We ran RPBE at r²SCAN's lattice on a complex of a Ge-on-Ga substitution and a native N interstitial in wurtzite gallium nitride (charge 0, Cs symmetry) and found that its nitrogen–nitrogen bond distance in the defect centre is 1.431 angstrom.